atomic Si adsorbed on Si-terminated MnP-type RhSi(011) (axes b < a < c) precovered with 12.6 Si per nm², surface cell area 1.58 nm²
functional: rev-vdW-DF2
remark: the surface itself rearranges; the search may have missed a lower arrangement of the layer
minimum Si-Si bond length between adsorbate and surface: 2.39 Å

SiH2Cl on Si-terminated TaSi2(10-12) with 7.9 preadsorbed CH3 per nm², surface cell area 1.53 nm²
functional: rev-vdW-DF2
remark: the surface itself rearranges; the layer has a lower arrangement that the search missed
minimum Si-Si bond length between adsorbate and surface: 2.41 Å
shortest interfacial Si–Ta bond, adsorbate Si to surface Ta: 2.51 Å
shortest interfacial H–Ta bond, adsorbate H to surface Ta: 1.82 Å
max. Si-H bond length (adsorbate): 1.89 Å
silicon–chlorine bond length in the adsorbate: 2.16 Å